DFT results

| crystal | space group | system | theory | result |
|---|---|---|---|---|
| BiBa2Li3Te3 | Pmm2, #25 | - | r²SCAN+rVV10 | smallest principal value of ħω_p 0.16 eV; solar absorptance of a flat surface 58 %; localised surface plasmon Q factor (−ε1/ε2) for 1064 nm light 1.71; reflectance (1064 nm) 65 %; daylight transmittance at a film thickness of 10 nm 77 %; polarization-dependent reflectance difference (1064 nm) 61 points |
| lutetium dodecaboride | Fm-3m, #225 | wavelength: 633, thickness: 10 | r²SCAN | smallest principal value of ħω_p 5.45 eV; optical transmission window width above the lowest-energy plasmon 0.00 eV; reflectance (633 nm) 27 %; localised surface plasmon Q factor (−ε1/ε2) for 633 nm light 0.00; perceptual lightness L* 63; color coordinate a* -3 |
| argentic oxide | P4_2/mmc, #131 | wavelength: 633, thickness: 10 | r²SCAN | smallest principal value of ħω_p 2.92 eV; optical transmission window width above the lowest-energy plasmon 0.38 eV; reflectance (633 nm) 10 %; localised surface plasmon Q factor (−ε1/ε2) for 633 nm light 0.00; perceptual lightness L* 53; color coordinate a* -9 |
| Pd2BaP2 | I4/mmm, #139 | wavelength: 633, thickness: 10 | r²SCAN | smallest principal value of ħω_p 2.54 eV; intermediate-to-maximum principal plasma frequency ratio 1; reflectance (633 nm) 40 %; localised surface plasmon Q factor (−ε1/ε2) for 633 nm light 0.03; perceptual lightness L* 67; color coordinate a* 2 |
| NaAu | P63/mmc | wavelength: 633, thickness: 10 | GGA-PBEsol | smallest principal value of ħω_p 4.31 eV; intermediate-to-maximum principal plasma frequency ratio 1; reflectance (633 nm) 67 %; localised surface plasmon Q factor (−ε1/ε2) for 633 nm light 1.85; perceptual lightness L* 85; color coordinate a* -3 |
| SnNbS2 | P-6m2 | - | r²SCAN | smallest principal value of ħω_p 2.18 eV; solar absorptance of a flat surface 50 %; localised surface plasmon Q factor (−ε1/ε2) for 633 nm light 0.00; reflectance (633 nm) 44 % |
| PtZr3 | Pm-3n, #223 | wavelength: 633, thickness: 10 | r²SCAN | smallest principal value of ħω_p 4.09 eV; reflectance (633 nm) 65 %; localised surface plasmon Q factor (−ε1/ε2) for 633 nm light 0.24; perceptual lightness L* 85; color coordinate a* -1; b* 0.00 |
| 3R-tantalum carbosulfide | - | - | r²SCAN | smallest principal value of ħω_p 1.57 eV; solar absorptance of a flat surface 51 %; localised surface plasmon Q factor (−ε1/ε2) for 633 nm light 0.00; reflectance (633 nm) 22 %; daylight transmittance at a film thickness of 10 nm 59 % |
| Lu5Li2H2Te6 | P-3m1, #164 | wavelength: 633, thickness: 10 | r²SCAN | smallest principal value of ħω_p 2.53 eV; intermediate-to-maximum principal plasma frequency ratio 1; reflectance (633 nm) 16 %; localised surface plasmon Q factor (−ε1/ε2) for 633 nm light 0.00; perceptual lightness L* 50; color coordinate a* 1 |
| Ag6PdNa | Fm-3m, #225 | wavelength: 633, thickness: 10 | r²SCAN | smallest principal value of ħω_p 6.08 eV; reflectance (633 nm) 76 %; localised surface plasmon Q factor (−ε1/ε2) for 633 nm light 1.74; perceptual lightness L* 86; color coordinate a* 3; b* 6 |
| PdLiGe2 | Pbam, #55 | wavelength: 800, thickness: 10 | r²SCAN | smallest principal value of ħω_p 2.81 eV; intermediate-to-maximum principal plasma frequency ratio 0.82; perceptual lightness L* 83; color coordinate a* -1; b* 2; chroma C* 2 |
| MoI2F6 | Fmmm, #69 | - | r²SCAN | smallest principal value of ħω_p 0.32 eV; solar absorptance of a flat surface 67 %; localised surface plasmon Q factor (−ε1/ε2) for 633 nm light 0.00; reflectance (633 nm) 34 %; polarization-dependent reflectance difference (633 nm) 85 points |